DFT results

Au2CaIn4Y (space group Amm2, orthorhombic) / DFT-r2SCAN / Im ε_inter at ħω = 3 eV: 14 / Im ε_inter at ħω = 5 eV: 4.5
Ni3RhTi4 (space group R-3m, rhombohedral) / DFT-r2SCAN / Im ε_inter at ħω = 0.5 eV: 111 / Im ε_inter at ħω = 0.75 eV: 63 / Im ε_inter at ħω = 1 eV: 39 / Im ε_inter at ħω = 1.25 eV: 25 / Im ε_inter at ħω = 1.5 eV: 16 / Im ε_inter at ħω = 2 eV: 9.8
Hf5Si3N (space group P63/mcm) / DFT-r2SCAN / Im ε_inter at ħω = 3 eV: 17 / Im ε_inter at ħω = 5 eV: 11
Ca2Cu4GeSi3 (space group P-4m2, tetragonal) / DFT-r2SCAN / Im ε_inter at ħω = 3 eV: 11 / Im ε_inter at ħω = 5 eV: 8.2
V6PdSi (space group Pm-3) / DFT-r2SCAN / Im ε_inter at ħω = 0.5 eV: 82 / Im ε_inter at ħω = 0.75 eV: 65 / Im ε_inter at ħω = 1 eV: 62 / Im ε_inter at ħω = 1.25 eV: 66 / Im ε_inter at ħω = 1.5 eV: 54 / Im ε_inter at ħω = 2 eV: 31
BaCuRh (space group P-6m2, hexagonal) / DFT-r2SCAN / Im ε_inter at ħω = 0.5 eV: 36 / Im ε_inter at ħω = 0.75 eV: 20 / Im ε_inter at ħω = 1 eV: 25 / Im ε_inter at ħω = 1.25 eV: 20 / Im ε_inter at ħω = 1.5 eV: 18 / Im ε_inter at ħω = 2 eV: 16
Cu2Ge3La3 (space group Cmcm, orthorhombic) / DFT-r2SCAN / Im ε_inter at ħω = 3 eV: 13 / Im ε_inter at ħω = 5 eV: 8.8
Pd3Zn2Zr2 (space group C2/m, monoclinic) / DFT-r2SCAN / Im ε_inter at ħω = 3 eV: 14 / Im ε_inter at ħω = 5 eV: 9.5
Rh2ScZr6 (space group C2/m, monoclinic) / DFT-r2SCAN / Im ε_inter at ħω = 3 eV: 14 / Im ε_inter at ħω = 5 eV: 10
Ge2Ni4Sr (space group I4/mcm, tetragonal) / DFT-r2SCAN / Im ε_inter at ħω = 3 eV: 8.4 / Im ε_inter at ħω = 5 eV: 8.5
AgAuRhY (space group Pmmm, orthorhombic) / DFT-r2SCAN / Im ε_inter at ħω = 0.5 eV: 8.7 / Im ε_inter at ħω = 0.75 eV: 17 / Im ε_inter at ħω = 1 eV: 29 / Im ε_inter at ħω = 1.25 eV: 40 / Im ε_inter at ħω = 1.5 eV: 43 / Im ε_inter at ħω = 2 eV: 25
Ag5IrMg6 (space group Immm, orthorhombic) / DFT-r2SCAN / Im ε_inter at ħω = 0.5 eV: 147 / Im ε_inter at ħω = 0.75 eV: 65 / Im ε_inter at ħω = 1 eV: 32 / Im ε_inter at ħω = 1.25 eV: 20 / Im ε_inter at ħω = 1.5 eV: 14 / Im ε_inter at ħω = 2 eV: 12
Cu2In3Sr (space group P6/mmm, hexagonal) / DFT-r2SCAN / Im ε_inter at ħω = 0.5 eV: 13 / Im ε_inter at ħω = 0.75 eV: 22 / Im ε_inter at ħω = 1 eV: 45 / Im ε_inter at ħω = 1.25 eV: 46 / Im ε_inter at ħω = 1.5 eV: 27 / Im ε_inter at ħω = 2 eV: 17
RuZn4 (space group I4/m, tetragonal) / DFT-r2SCAN / Im ε_inter at ħω = 0.5 eV: 18 / Im ε_inter at ħω = 0.75 eV: 21 / Im ε_inter at ħω = 1 eV: 35 / Im ε_inter at ħω = 1.25 eV: 41 / Im ε_inter at ħω = 1.5 eV: 32 / Im ε_inter at ħω = 2 eV: 21
P2Ru3Ta (space group Pmc2_1, orthorhombic) / DFT-r2SCAN / Im ε_inter at ħω = 3 eV: 20 / Im ε_inter at ħω = 5 eV: 11
Ta2VB4 (space group Immm) / DFT-r2SCAN / Im ε_inter at ħω = 0.5 eV: 50 / Im ε_inter at ħω = 0.75 eV: 30 / Im ε_inter at ħω = 1 eV: 28 / Im ε_inter at ħω = 1.25 eV: 27 / Im ε_inter at ħω = 1.5 eV: 20 / Im ε_inter at ħω = 2 eV: 19
Cu2MgZr2 (space group P4/mbm, tetragonal) / DFT-r2SCAN / Im ε_inter at ħω = 3 eV: 11 / Im ε_inter at ħω = 5 eV: 6.3
IrPtTiZn (space group F-43m, cubic) / DFT-r2SCAN / Im ε_inter at ħω = 0.5 eV: 63 / Im ε_inter at ħω = 0.75 eV: 40 / Im ε_inter at ħω = 1 eV: 20 / Im ε_inter at ħω = 1.25 eV: 15 / Im ε_inter at ħω = 1.5 eV: 15 / Im ε_inter at ħω = 2 eV: 21
Ba6Ge2NO (space group Fm-3m, cubic) / r2SCAN+rVV10 / Im ε_inter at ħω = 3 eV: 8.7 / Im ε_inter at ħω = 5 eV: 4.4
AcGe2Ir3 (space group P6/mmm, hexagonal) / DFT-r2SCAN / Im ε_inter at ħω = 0.5 eV: 34 / Im ε_inter at ħω = 0.75 eV: 33 / Im ε_inter at ħω = 1 eV: 25 / Im ε_inter at ħω = 1.25 eV: 20 / Im ε_inter at ħω = 1.5 eV: 25 / Im ε_inter at ħω = 2 eV: 15
LaMg12 (space group I4/mmm, tetragonal) / DFT-r2SCAN / Im ε_inter at ħω = 0.5 eV: 87 / Im ε_inter at ħω = 0.75 eV: 67 / Im ε_inter at ħω = 1 eV: 61 / Im ε_inter at ħω = 1.25 eV: 61 / Im ε_inter at ħω = 1.5 eV: 43 / Im ε_inter at ħω = 2 eV: 17
AlPd2Sc4Zn (space group R-3m, rhombohedral) / DFT-r2SCAN / Im ε_inter at ħω = 3 eV: 8.8 / Im ε_inter at ħω = 5 eV: 10
CaIr4B4 (space group P42/n) / DFT-r2SCAN / Im ε_inter at ħω = 0.5 eV: 15 / Im ε_inter at ħω = 0.75 eV: 10 / Im ε_inter at ħω = 1 eV: 17 / Im ε_inter at ħω = 1.25 eV: 19 / Im ε_inter at ħω = 1.5 eV: 16 / Im ε_inter at ħω = 2 eV: 15
Ga2InSr (space group Pnma, orthorhombic) / DFT-r2SCAN / Im ε_inter at ħω = 3 eV: 17 / Im ε_inter at ħω = 5 eV: 5.4
TmIrGe (space group Pnma) / DFT-r2SCAN / Im ε_inter at ħω = 3 eV: 13 / Im ε_inter at ħω = 5 eV: 9.3
ordered Ba0.25Sr0.75Pt2 (space group R3m, rhombohedral) / DFT-r2SCAN / Im ε_inter at ħω = 3 eV: 9.1 / Im ε_inter at ħω = 5 eV: 7.5
La2TiRh3P4 (space group P-4m2) / DFT-r2SCAN / Im ε_inter at ħω = 0.5 eV: 42 / Im ε_inter at ħω = 0.75 eV: 40 / Im ε_inter at ħω = 1 eV: 23 / Im ε_inter at ħω = 1.25 eV: 17 / Im ε_inter at ħω = 1.5 eV: 19 / Im ε_inter at ħω = 2 eV: 19
YRuRhGe2 (space group I-4m2) / DFT-r2SCAN / Im ε_inter at ħω = 0.5 eV: 18 / Im ε_inter at ħω = 0.75 eV: 25 / Im ε_inter at ħω = 1 eV: 15 / Im ε_inter at ħω = 1.25 eV: 15 / Im ε_inter at ħω = 1.5 eV: 16 / Im ε_inter at ħω = 2 eV: 18
Ag2Ca2Si (space group C2/c, monoclinic) / DFT-r2SCAN / Im ε_inter at ħω = 3 eV: 7.2 / Im ε_inter at ħω = 5 eV: 4.6
AsGe3Ir4La2 (space group P-4m2, tetragonal) / DFT-r2SCAN / Im ε_inter at ħω = 3 eV: 12 / Im ε_inter at ħω = 5 eV: 11
ScPd4Cu (space group Cmmm) / DFT-r2SCAN / Im ε_inter at ħω = 3 eV: 16 / Im ε_inter at ħω = 5 eV: 7.0
Al2Hf6Zn (space group P-62m, hexagonal) / DFT-r2SCAN / Im ε_inter at ħω = 0.5 eV: 36 / Im ε_inter at ħω = 0.75 eV: 21 / Im ε_inter at ħω = 1 eV: 19 / Im ε_inter at ħω = 1.25 eV: 20 / Im ε_inter at ħω = 1.5 eV: 21 / Im ε_inter at ħω = 2 eV: 23